DFT results

Within optB86b-vdW on r2SCAN geometries, the point defect Rh_Ni in cubic nickel silicide NiSi2 (#225) (remark: not checked against measurements) is found to have a solution energy of Rh relative to bulk Rh and bulk Ni of -0.55 eV.
Within HSE06, interstitial O near the interface of SiO2 on the polar faces of GaN (0.2 Å into the GaN from interface 1, the Ga face, (0001), of GaN against SiO2, bonded to 2 Ga + 1 N at charge +2, bonded to 3 Ga at charge -2) (remark: one site in one model; a metastable level; this method missed its lab check) is found to have a thermodynamic charge transition level ε(0/-1) referenced to the GaN valence band maximum of 2.41 eV, a distance below the GaN CBM of the Fermi level at which charge states 0 and -1 have equal formation energy of 0.80 eV, a 0/-1 CTL referenced to the VBM of amorphous SiO2 of 3.45 eV, an Ec − E(0/-1), amorphous SiO2 of 4.02 eV, a thermodynamic charge transition level ε(-1/-2) referenced to the GaN valence band maximum of 2.09 eV and a distance below the GaN CBM of the Fermi level at which charge states -1 and -2 have equal formation energy of 1.12 eV.
Within ωB97X-D3(BJ), the transition state of the gas-phase abstraction Zn(C2H5)2 + O → Zn(C2H4)(C2H5) + OH (triplet path) is found to have an imaginary frequency ν‡ (absolute value) of 1559 1/cm, an internuclear distance R(Zn–O) of the additional bond between the two reactant fragments of 1.83 Å, an order of the additional zinc-oxygen bond between the two reacting species from Mayer analysis of 0.85, an internuclear distance R(C–O) of the additional bond between the two reactant fragments of 2.41 Å, an order of the additional carbon-oxygen bond between the two reacting species from Mayer analysis of 0.14 and a Hirshfeld charge of the first reactant fragment of 0.37 e.
wurtzite-type ZnS with magnesium substituted on 41.7% of the cation sites (stress-free, one quasi-random Zn28Mg20S48 cell, lowest unconstrained path found for polarization reversal in 48 formula units) was studied in r²SCAN (remark: not checked against measurements), where its switching barrier Eb equals 64.8 meV per formula unit.
The (V_O + C_Al) complex in α-Al2O3 (net spin 1 μB at charge -2 and 0 μB at charge -3, in a metastable form at charge -2) was studied in HISS (remark: it has rearranged away from the named sites; the same atoms are lower as another defect; one charge is never the lowest (negative U); a lower electronic state was found; this method missed its lab check), where its E(-2/-3) - E_VBM equals 3.35 eV and its E_CBM - E(-2/-3) equals 6.09 eV.
Within r2SCAN+rVV10, the etch step (*Ge)Ge(OH)3 + H2O(g) → *GeH + Ge(OH)4(g) (H2O breaking the last Ge-Ge back bond) on H-terminated Ge(111) (one H per surface Ge atom) (1.25 nm² cell) (remark: this method missed its lab check on barriers) is found to have a barrier height ΔE‡ above the adsorbed pre-reaction complex of 1.78 eV, a transition-state energy relative to the separated reactants of 1.25 eV and a reverse barrier from the adsorbed products of 1.15 eV.
Within r2SCAN+rVV10, one C atom on unsupported pristine monolayer WS2 in the 1H phase (at the transition state for passing through) (remark: the top is a crossing of two spin states, not a saddle) is found to have an absolute height relative to the sheet midplane of 2.56 Å, a Bader charge q on the C atom of -0.38 e, a μ_C (PAW sphere) of 0.00 μ_B, a distance d(C–S) from the guest C to the sheet's closest S of 1.69 Å, a distance d(C–W) from the guest C to the sheet's closest W of 2.55 Å and a largest sheet-atom displacement of 0.20 Å.
Within LAK on r2SCAN geometries, an O atom (bonded to 1 In, 1 Ga and 1 Zn; 3.64 Å from the defect) at interstitial H (charge +1; as a hydroxyl; nearest metals Ga at 2.4 Å, Ga at 2.4 Å, Zn at 2.4 Å, Ga at 2.8 Å and Zn at 3.1 Å) in a-InGaZnO (In:Ga:Zn = 1:4:1) (remark: such values missed their lab check; a learned potential made the glass; the sign means little, as η is near 1) is found to have a ¹⁷O quadrupole coupling C_Q (eQV_zz/h) of 5.13 MHz.
Within r2SCAN+rVV10, a shorted capacitor of polar (Pca21) Hf0.5Zr0.5O2 (001) on Ti-ended TiN(111) and under Pd(111) (8 cation planes thick, ordered alloy, rock-salt TiN and fcc Pd strained to fit the film, abrupt single-domain model, polarization counted from cubic fluorite, polarized toward the top interface) (remark: not checked against measurements; the top electrode is strained by up to 5.4%) is found to have a polarization along the film normal for the mid-film structure at zero electric field, with respect to cubic fluorite of 73.5 μC/cm², an electric displacement D at the film center of 79.3 μC/cm² and an out-of-plane lattice strain in the center of the film relative to bulk under the same in-plane strain of -0.9 %.
Within r²SCAN, N_i migration in rutile SnO2 (path: the lowest for long-range travel along one line, charge +3) (remark: not checked against measurements) is found to have a minimum eigenvalue of ΔPij = Pij(saddle) − ⟨Pij(ground state)⟩, averaged over orientations, P being the elastic dipole tensor (positive for expansion) of -10.4 eV, an intermediate principal component of the activation elastic dipole, saddle point minus orientation-averaged ground state (positive if it expands the crystal) of -4.5 eV and a largest principal value of the saddle-point elastic dipole tensor relative to the orientationally averaged ground-state dipole tensor (positive for lattice expansion) of 3.9 eV.
initially bare m-WO3(001) after adsorption of 2.8 HCl/nm² (1.08 nm² cell) was studied in r2SCAN+rVV10, where its valence band edge of the top half of the slab, referenced to the vacuum level equals -7.96 eV and its LUMO level of the upper half of the slab relative to vacuum equals -6.40 eV.
Within r2SCAN+rVV10 on r2SCAN geometries, the recoil ejection of SiH from the surface of Si(100)-(2×1) with 0.5 ML OH and 0.5 ML H, one of each on every dimer, OH on the same side of every dimer in the row (kick along the outward normal to the group SiH as a whole, which has 3 Si-Si bonds to the surface and whose Si lies 2.04 Å below the highest atom, 1.18 nm² cell at 0 K) (remark: the same calculation in r2SCAN missed its lab check on differences between elements' cohesive energies) is found to have an E_removal (neutral SiH to infinite separation, unrelaxed) of 7.14 eV.
The reaction Zn(OH)2* → Zn vacancy + Zn(OH)2(g) at a top Zn atom (originally bonded to 5 F) on (110) ZnF2 surface (1.65 nm² cell) was studied in HSE06-D3(BJ)//r2SCAN+rVV10 (remark: not checked against measurements), where its etch product desorption energy equals 4.07 eV.
Within r2SCAN+rVV10 + harmonic transition-state theory on rescaled r2SCAN geometries and vibrations, O migration by the interstitial mechanism in CoSi2 (Fm-3m) (under 1 bar of O2, as if the solution stayed dilute and no compound formed) (remark: not checked against measurements; one saddle of the network is mostly a move of host atoms, with an assumed prefactor; one hop wasn't confirmed by a DFT saddle, so a barrier may be higher; beyond the dilute limit, so only a formal value) is found to have a log₁₀ of the permeability Φ (atoms m⁻¹ s⁻¹) at 100 °C of 17.2, a log₁₀ of the permeability Φ (atoms m⁻¹ s⁻¹) at 400 °C of 17.7 and a log₁₀ of the permeability Φ (atoms m⁻¹ s⁻¹) at 800 °C of 18.1.
Within r2SCAN+rVV10 on rev-vdW-DF2 geometries, an ordered monolayer of the alcohol C10H5F17O (R-OH → RO* + ½ H2, R = 1H,1H,2H,2H-perfluorodecyl) on clean tungsten (110) surface (2.36 molecules per nm², 1 per cell) (remark: this kind of calculation missed its lab check; such changes were mostly too negative) is found to have a work function difference (coated minus uncoated) of -0.94 eV.
A Zn atom (bonded to 4 O; 3.06 Å from the defect) at interstitial H (charge -1; as H on metal; nearest metals Zn at 1.7 Å, Ga at 1.8 Å, Zn at 2.2 Å, Zn at 3.0 Å and Zn at 3.1 Å) in amorphous gallium zinc oxide with an atomic Ga:Zn ratio of 1:5 was studied in HSE06 on r2SCAN geometries (remark: such values missed their lab check; a learned potential made the glass; usually not the lowest form at this charge), where its ⁶⁷Zn NMR quadrupolar coupling parameter C_Q equals 14.7 MHz.